{"formula": "NbAlC", "sg": "P4/nmm", "case": "(110) surface, 8.9 Å film", "xc": "r²SCAN+rVV10", "workfunction [eV]": 3.80}
{"formula": "Ti3Ni5", "sg": "P4/mmm", "case": "(110) slab, 4.3 Å film", "xc": "r2SCAN meta-GGA", "workfunction [eV]": 4.22}